Calculations on the reaction Mo(CO)6 → Mo(CO)5* + CO at a full inhibitor layer of (dimethylamino)trimethylsilane (bound by SiMe3(NMe2) + H* → SiC3H9* + C2H7N; 2.8 per nm²) on amorphous SiO2 with 4.1 OH per 100 Å² of surface (1.45 nm² cell, gas at 10 Pa) with transition-state theory on r2SCAN+rVV10 (remark: not checked against measurements; one patch of a glass that a learned potential made; the slab has a lower form; with estimated vibrations) yield an activation energy of the reaction from the adsorbed state, from the local Arrhenius slope at 250 °C of 2.11 eV, a log10 of the pre-exponential factor for the reaction from the adsorbed state in s⁻¹ at 250 °C of 12.1, a log10(k/s⁻¹) from the adsorbed state at 250 °C of -8.2, a log k_b (base 10, backward reaction, s⁻¹) at 250 °C of 6.3 and a log10 of the reactive sticking coefficient at 250 °C of -20.5. Calculations on the reaction Hf(MeCp)2Me(OMe) → Hf(MeCp)2(OMe)* + Me* (Hf(MeCp)2Me(OMe) = methoxo(methyl)bis(methylcyclopentadienyl)hafnium) at a full inhibitor layer of trimethoxy(propyl)silane (bound by Si(nPr)(OMe)3 → SiC5H13O2* + CH2O* + ½ H2; 2.0 per nm²), less one molecule per cell, on bare W(110) surface (1.48 nm² cell, gas at 10 Pa) with transition-state theory on r2SCAN+rVV10 (remark: not checked against measurements; from a constrained structure, not a true saddle; the reference layer relaxed to a lower form; with estimated vibrations) yield an activation energy of the reaction from the adsorbed state, from the local Arrhenius slope at 250 °C of 0.50 eV, a log10 of the pre-exponential factor for the reaction from the adsorbed state in s⁻¹ at 250 °C of 13.1, a log10(k/s⁻¹) from the adsorbed state at 250 °C of 8.3 and a log10 of the forward rate per site in s⁻¹ at 250 °C, ignoring the reverse reaction of 4.1. With transition-state theory on rev-vdW-DF2//r2SCAN+rVV10, we obtain for the reaction N-H* + HfCp(OMe)3 → N-Hf(C5H5)(OMe)2* + MeOH (HfCp(OMe)3 = (cyclopentadienyl)trimethoxohafnium) at a full inhibitor layer of acetic acid (bound by AcOH + NH2* → C2H3O2* + NH3; 4.3 per nm²) on a-Si3N4 slab terminated by NH2 (4.3 nm⁻²) and NH (4.3 nm⁻²) (1.16 nm² cell, gas at 10 Pa) (remark: not checked against measurements; its edge-sharing tetrahedra may be unusually reactive; one patch of a glass that a learned potential made; the slab has a lower form; with estimated vibrations) an activation energy of the reaction from the adsorbed state, from the local Arrhenius slope at 250 °C of 1.51 eV, a log10(k/s⁻¹) from the adsorbed state at 250 °C of -1.4, a log k_b (base 10, backward reaction, s⁻¹) at 250 °C of 10.2 and a log10 of the reactive sticking coefficient at 250 °C of -20.1. With transition-state theory on rev-vdW-DF2//r2SCAN+rVV10, we obtain for the reaction [C6H13S]* + Ru(tmm)(CO)3 → [C6H13S]Ru(tmm)(CO)2* + CO (Ru(tmm)(CO)3 = tricarbonyl(trimethylenemethane)ruthenium) at a full inhibitor layer of hexanethiol (bound by HexSH → C6H13S* + ½ H2; 5.7 per nm²) on bare Ru(0001) surface (1.57 nm² cell, gas at 10 Pa) (remark: not checked against measurements; a higher saddle may lie on the way; from a constrained structure, not a true saddle; with estimated vibrations) an activation energy of the reaction from the adsorbed state, from the local Arrhenius slope at 250 °C of 2.80 eV, a log10(k/s⁻¹) from the adsorbed state at 250 °C of -14.5 and a log10 of the reactive sticking coefficient at 250 °C of -30.7. With transition-state theory on HSE06-D3(BJ)//r2SCAN+rVV10, we obtain for the reaction O-H* + MoCl5 → O-MoCl4* + HCl at a full inhibitor layer of acetic acid (bound by AcOH + OH* → C2H3O2* + H2O; 6.7 per nm²), less one molecule per cell, on amorphous HfO2 with 6.7 OH per 100 Å² of surface (1.19 nm² cell, gas at 10 Pa) (remark: not checked against measurements; a surface atom is drawn up, over an unknown barrier; from a constrained structure, not a true saddle; one patch of a glass that a learned potential made; with estimated vibrations) an activation energy of the reaction from the adsorbed state, from the local Arrhenius slope at 400 °C of 3.08 eV, a log10(k/s⁻¹) from the adsorbed state at 400 °C of -9.8 and a log10 of the reactive sticking coefficient at 400 °C of -18.0. Calculations on the reaction [CH3S]* + MoO2Cl2 → Cl* + [CH3S]MoO2Cl at a full inhibitor layer of methanethiol (bound by MeSH + OH* → CH3S* + H2O; 4.5 per nm²), less one molecule per cell, on amorphous Al2O3 with 7.2 OH per nm² (1.11 nm² cell, gas at 10 Pa) with transition-state theory on HSE06-D3(BJ)//r2SCAN+rVV10 (remark: not checked against measurements; one patch of a glass that a learned potential made; the slab has a lower form; with estimated vibrations) yield an activation energy of the reaction from the adsorbed state, from the local Arrhenius slope at 400 °C of 1.23 eV, a log10(k/s⁻¹) from the adsorbed state at 400 °C of 4.5, a log k_b (base 10, backward reaction, s⁻¹) at 400 °C of 7.4, a log10 of the first-order rate constant for desorption of the gaseous product in s⁻¹ at 400 °C of 12.5 and a log10 of the reactive sticking coefficient at 400 °C of -2.4. With transition-state theory on optB88-vdW//r2SCAN+rVV10, we obtain for the reaction [C6H6N]* + TiCl4 → Cl* + [C6H6N]TiCl3 at a full inhibitor layer of aniline (bound by aniline → C6H6N* + ½ H2; 4.5 per nm²) on clean (100)-oriented TiN surface (1.78 nm² cell, gas at 10 Pa) (remark: not checked against measurements; from a constrained structure, not a true saddle; its electronic state is in doubt; the true top may be higher; with estimated vibrations) an activation energy of the reaction from the adsorbed state, from the local Arrhenius slope at 250 °C of 2.54 eV and a log10(k/s⁻¹) from the adsorbed state at 250 °C of -13.4.